* indium zinc oxide (amorphous, 1 In per 2 Zn), O atom (bonded to 2 In and 2 Zn; 2.76 Å from the defect) at interstitial H (charge +1; as a hydroxyl; nearest metals Zn at 2.2 Å, In at 2.5 Å, In at 2.7 Å, Zn at 2.8 Å and Zn at 2.9 Å): r2SCAN (remark: not checked against measurements; a learned potential made the glass; without the cell's charged background, about 0.2 eV higher per unit of positive charge; with the core hole its sign may differ) initial-state O 1s core-level shift (CLS) from the mean O binding energy in the defect-free film 0.21 eV, O 1s binding energy shift in the initial-state approximation, relative to the same atom without the defect -0.06 eV
* wurtzite gallium nitride (P6$_{3}$mc, hexagonal), Be$_\text{i}$–Li$_\text{Ga}$ complex, net spin 1 μB at charge +1 and 0 μB at charge 0: DD-r2SCAN (remark: it has rearranged away from the named sites; the same atoms are lower as another defect) configuration coordinate displacement ΔQ for the +1/0 transition 1.97 amu^½ Å, largest shift in atomic position between the relaxed +1 and 0 charge states 0.15 Å
* supported 3-atom Ti cluster on hydroxylated m-HfO$_{2}$($\bar{1}$11) bearing 2.3 terminal and 2.3 bridging OH groups per square nanometre, lowest form found, including any reaction with the surface: r2SCAN+rVV10 (remark: this method missed its lab check; may include a change of the surface itself; it reacts with the surface, and a lower structure may well be missing) E$_{b}$ = [n E$_{adatom}$/slab − E$_{cluster}$/slab − (n − 1) E$_{slab}$]/n 1.56 eV
* bare tetragonal SrTiO3(001), TiO2-ended, ordered monolayer of the alcohol C18H38O (R-OH → RO* + H*, R = octadecyl, H* on a surface anion): optB88-vdW on rev-vdW-DF2 geometries (remark: this kind of calculation missed its lab check; at one density or more, protons moved, so the layer isn't quite the equation's product) grafting density that minimizes the energy per molecule (candidates 3.3 and 4.95) 3.30 molecules/nm²
* amorphous In-Ga-Zn-O (In:Ga:Zn = 10:1:1), O atom (neighbours In at 2.02 Å (which has 5 O), In at 2.08 Å (5 O), In at 2.12 Å (6 O)), defect-free, quenched sample 7, 1 eV broadening, energy scale calibrated to ZnO's measured peak: LAK with a full core hole on r2SCAN geometries (remark: such values missed their lab check; a learned potential made the glass) O K-edge absorption onset at a cross section of 0.25 Mb 531.25 eV, centroid energy of the O K-edge absorption spectrum between 528 and 548 eV 538.20 eV, O K-edge NEXAFS peak position (1st of 2) 533.6 eV, O K-edge absorption peak energy (2nd of 2 peaks) 536.4 eV
* diamond-cubic Ge (Fd-3m), N on Ge's site next to Si on Ge's site, at the measured lattice, charge -1, Cs symmetry, local vibrational mode: the highest of 5, shared by the defect's N and Si: r2SCAN KE(defect N)/KE(mode) 0.75, KE(defect Si)/KE(mode) 0.24, vibration angle of the defect's N atom from a ⟨111⟩ direction 17 degrees
* α-cristobalite SiO$_{2}$(101) surface with 4.9 single silanol groups per nm², band of the bend of OH bonded to Hf and Si (one mode per cell) at the reacting site before the step O-HfCl3* + glycol → O-HfCl2(OCH2CH2OH)* + HCl (earlier: HfCl4 binds at O-H and loses Cl as HCl), 1.6 nm² cell: rev-vdW-DF2 (remark: not checked against measurements) IR intensity per cell with the field normal to the surface 110 km/mol
* gallium zinc oxide (amorphous, 2 Ga per 1 Zn), O atom (bonded to 2 Ga and 1 Zn at 1.80 to 1.99 Å), defect-free, quenched sample 6: r2SCAN (remark: such values missed their lab check; a learned potential made the glass) C_Q (e²qQ/h) of ¹⁷O 4.65 MHz, quadrupole asymmetry parameter η 0.87
* Sc/1H-MoTe$_{2}$ free-standing monolayer with one Te2 double vacancy, both Te atoms of a column removed (one Sc atom): HSE06+rVV10 on r2SCAN+rVV10 geometries (remark: the same calculation in r2SCAN+rVV10 missed its lab check; at its deepest site the atom has taken the place of one Mo, which it pushed off) E$_{ads}$ at the most favorable site, referenced to the isolated atom, positive for binding 5.44 eV, energy relative to an adatom on the pristine sheet at its deepest site -3.86 eV
* hydroxylated alpha-Al$_{2}$O$_{3}$ (0001) carrying 15.3 × 10¹⁴ bridging OH/cm², band of the bend of OH bonded to two Al and Ru (the 2nd highest in wavenumber of 3 such; one mode per cell) at the reacting site after the step O-H* + RuCp2 → O-Ru(C5H5)* + CpH, 1.4 nm² cell: PBEsol (remark: not checked against measurements; the product may have lower forms) IR intensity per cell with the field normal to the surface 18 km/mol
* a Si vacancy with added H near the interface of pseudomorphic Si0.75Ge0.25 on Si(001), 3.4 Å into the Si0.75Ge0.25 from interface 1: HSE06 (remark: one site in one model; not checked against measurements) E$_{b}$(H) at constant q = +1 (vs. free H atom, E$_{b}$ > 0 means bound) 3.08 eV, E$_{b}$(H) at constant q = -2 (vs. free H atom, E$_{b}$ > 0 means bound) 2.09 eV, H binding energy E$_{b}$ (free-atom reference, positive if bound, E$_{F}$ at Si$_{0.75}$Ge$_{0.25}$ midgap) 2.87 eV, energy released on binding a free H atom with the Fermi level at the bottom of the Si$_{0.75}$Ge$_{0.25}$ conduction band 2.41 eV
* In-on-Hf substitutional defect near the amorphous HfO$_{2}$/amorphous InGa$_{3}$Zn$_{2}$O$_{8}$ heterointerface, 1.5 Å into the amorphous HfO2 from interface 1, at a site bonded to 5 O, Fermi level at the VBM of amorphous InGa3Zn2O8, against tetragonal In and hcp Hf: HSE06 (remark: one site in one model; a hybrid's energy for a metal is a doubtful reference; not checked against measurements) defect formation energy E$_{f}$ for q = 0 8.14 eV, defect formation energy E$_{f}$ for q = -1 8.87 eV
* bilayer of GaSe-type Ga2SeTe (Se-Ga-Ga-Te from the bottom) on SnSe2 midway between AbC AccA and AbC BaaB stacking, sites lettered from the bottom, anions in capitals, strained to a common lattice: rev-vdW-DF2 (remark: not checked against measurements; rough, as the gap is nearly or fully closed; sensitive to the choice of valence shells) energy relative to AbC AccA stacking 17.80 meV per unit cell, interlayer gap Δz between the interfacial atomic planes 3.195 Å
* baddeleyite (zirconia), Si$_\text{Zr}$–Cl$_\text{O}$ complex, charge 0, spin 1/2, on the O site with 3 Zr at a mean 2.09 Å, about C1 symmetry, nucleus: Zr with 7 O at 2.05 to 2.32 Å, 5.65 Å from the atom with the most spin: HSE06 (remark: not checked against measurements; this charge is never the stable one) ⁹¹Zr nuclear quadrupole coupling constant (NQCC) -26.1 MHz, η 0.22
* reaction WCl$_{5}$* → WCl$_{4}$* + Cl* on Si-terminated tetragonal WSi$_{2}$(112) precovered with 4.8 CH$_{3}$ per nm², 1.24 nm² cell: harmonic transition-state theory on rev-vdW-DF2 (remark: this method missed its lab check on clean surfaces' barriers; the surface itself rearranges; the layer rearranges into a higher form than its reference, and a lower one may exist; getting through the layer probably has a higher barrier; may be too fast, as any rise to the separated fragments isn't counted) log10 of the unblocked reaction probability per gas-surface encounter at 300 °C (no blocking by the layer) -7.2
* reactant complex of the gas-phase reaction Ru(C2H5)Cp(CO)2 + Si(OH)2(OSiH3)2 → Ru(OSi(OH)(OSiH3)2)Cp(CO)2 + C2H6, singlet; second reactant: a molecular model of a geminal silanol; surface modeled: silica: r2SCAN-D4//ωB97X-D3(BJ) (remark: not checked against measurements) H(298 K) − ΣH(free reactants, 298 K) -24.2 kJ/mol